Computed values

Calculations on a nanosheet of Bi2Ga2Sb2Te9 [C2/m] (1-layer-thick film) with r²SCAN+rVV10 yield a mean nearest-neighbour distance of 2.869 Å, a thickness between the outermost atoms of 7.843 Å, an a-axis length of 4.147 Å and a unit cell dimension b of 22.14 Å.

With HSE06+D3, we obtain for a sheet of YBiO2I2 [P4mm] (2 layers) a cleavage energy Ecl of 0.19 J/m^2.